Simulation summary

ZrSi7C8 (P3m1)
functional: DFT (LDA)
cell volume per atom: 11 Å³/atom

Ga4Tl4SSe7 (Pm), +2% isotropic strain within the (001) plane
functional: PET-OMat-S+D3(BJ) (machine-learned potential)
cell volume per atom: 28 Å³/atom